Calculations on FrLaS2 (P63/mmc) with r²SCAN yield a calculated lowest direct bandgap of 3.061 eV.